DFT results

GaP [F4̄3m, no. 216], Cu interstitial at the Ga-core 30° Shockley partial dislocation, Burgers vector 1/6⟨112⟩, line along ⟨110⟩, glide plane (111), core structure: glide set, with its core atoms paired along the line, one defect per 15.4 Å of line / DFT-r2SCAN / Cu nearest-neighbour distance at the dislocation core (q = +1) 2.36 angstrom / Löwdin charge on Cu at the dislocation core in charge state +1 0.74 e / distance r from the core center, most stable site, charge state +1 0.3 angstrom / excess Voronoi cell volume in the defect-free core at its preferred segregation site (charge state +1) 3.5 %